Simulation summary

PdSi/Si(100) contact, with segregated Ga by DFT-r2SCAN => interfacial energy γ 0.94 J/m^2
ScSi/Si(111) contact, with segregated Ga by DFT-r2SCAN => interfacial energy γ 0.93 J/m^2
Re/GaP(110) contact by DFT-r2SCAN => interfacial energy γ 1.27 J/m^2
NiSb2 on Si(110) by DFT-r2SCAN => interfacial energy γ 0.45 J/m^2